Simulation summary

substitution of Si by As at the coincidence interface formed by the Si-terminated (111) surface of CoSi2 and the (0001) surface of Ru, Si-site substitution 1.0 Å from the interfacial plane, one impurity atom per 0.86 nm², supercell of 7:13 surface unit cells, 5.2° in-plane rotation, 2% and 2% strain applied to Ru by r2SCAN meta-GGA (remark: not checked against measurements; an idealized interface, with no sites tried inside the Ru) -> segregation energy from substitutional solution in the CoSi2 bulk (negative when the solute is bound) -0.04 eV
Co-for-Si substitution at the Si-terminated CoSi2(111)/Ta-terminated TaN(0001) (WC-type) CSL interface, substituting on the most open Si site, one antisite atom per 0.86 nm², matched at 7:12 surface cells, rotated by 10.9°, TaN strained by -2.2% and -2.2% by r2SCAN meta-GGA (remark: not checked against measurements; an idealized interface, with no sites tried inside the TaN) -> segregation energy from substitutional solution in the CoSi2 bulk (negative when the solute is bound) 0.49 eV
CoSi2 (fluorite, C1), Σ11 (113)[1-10] symmetric tilt GB, Ag on Si site, 1 solute atom per 0.94 nm² by r2SCAN meta-GGA (remark: not checked against measurements) -> minimum segregation energy over all sites, relative to a substitutional site in bulk CoSi2 (negative if bound) -1.53 eV
P substituting for Si at the coincidence interface of Si-terminated CoSi2(111) with two sheets of graphene, area per solute 1.10 nm², commensurate at 3:7 surface cells, twist angle of 10.9°, in-plane strains of 0.1% and 0.1% in the graphene by rev-vdW-DF2 (remark: not checked against measurements; an idealized interface, with no sites tried inside the graphene) -> minimum segregation energy over all sites, relative to a substitutional site in bulk CoSi2 (negative if bound) -0.74 eV
Si substituting for Co at the coincidence interface of Si-terminated CoSi2(111) with Si-terminated 3C-SiC(111), antisite areal density 1/1.10 nm⁻², 9:13 coincidence-site supercell, twisted by 13.9°, with 1.5% and 1.5% strain on SiC by r2SCAN meta-GGA (remark: not checked against measurements; an idealized interface, with no sites tried inside the SiC) -> minimum segregation energy over all sites, relative to a substitutional site in bulk CoSi2 (negative if bound) -0.13 eV
S substituting for Co at the coincidence interface of Si-terminated CoSi2(111) with N-terminated wurtzite AlN(000-1), substitutional solute on the Co sublattice at 1.5 Å from the interfacial plane, 1.10 nm² per solute, 9:13 supercell matching, rotation 13.9°, in-plane strain in AlN of 0.7% and 0.7% by r2SCAN meta-GGA (remark: not checked against measurements; an idealized interface, with no sites tried inside the AlN) -> segregation energy from substitutional solution in the CoSi2 bulk (negative when the solute is bound) 0.09 eV
Cu substituting for Co at the coincidence interface of Si-terminated CoSi2(111) with Ti(0001), A = 0.86 nm² per solute, coincidence lattice of 7:12 surface meshes, azimuthal rotation 10.9°, Ti strained by -2.2% and -2.2% by r2SCAN meta-GGA (remark: not checked against measurements; an idealized interface, with no sites tried inside the Ti; the partner has distorted; the host has moments that may be an artifact; the interface was relaxed in a higher electronic state) -> minimum segregation energy over all sites, relative to a substitutional site in bulk CoSi2 (negative if bound) -0.01 eV
Cl substituting for Co at the coincidence interface of Si-terminated CoSi2(111) with bcc Ta(110), A = 1.22 nm² per solute, coincidence lattice of 5:8 surface meshes, azimuthal rotation 24.7°, Ta strained by 0.5% and -1.5% by DFT (PBEsol) (remark: not checked against measurements; an idealized interface, with no sites tried inside the Ta; the solute relaxes over 1 Å off that site) -> minimum segregation energy over all sites, relative to a substitutional site in bulk CoSi2 (negative if bound) -0.95 eV
Cu substituting for Co at the coincidence interface of Si-terminated CoSi2(111) with β-Si3N4(0001), one solute atom per 0.49 nm², matched at 4:1 surface cells, rotated by 0°, Si3N4 strained by -1.2% and -1.2% by RPBE (remark: not checked against measurements; an idealized interface, with no sites tried inside the Si3N4) -> minimum segregation energy over all sites, relative to a substitutional site in bulk CoSi2 (negative if bound) -0.46 eV